First-principles data

Cu₂MgSiS₃Se (Cm, #8); DFT-PBEsol; static εr 9.6